formula  system  theory  remark  Arrhenius parameter Ea of molecular desorption at 250 °C [eV]  log10 of the molecular desorption rate constant in s⁻¹ at 150 °C  log10 of the molecular desorption rate constant in s⁻¹ at 250 °C  log10 of the molecular desorption rate constant in s⁻¹ at 350 °C
methylated a-SiO₂ slab modeling SiOCH, bearing 2.8 Si-CH₃ groups and 1.4 OH groups per nm²  tetrakis(ethylmethylamido)hafnium adsorbed, supercell area of 1.45 nm²  transition-state theory on rev-vdW-DF2//r2SCAN+rVV10  not checked against measurements; one patch of a glass that a learned potential made; the slab may have a lower form  0.90  9.6  11.7  13.1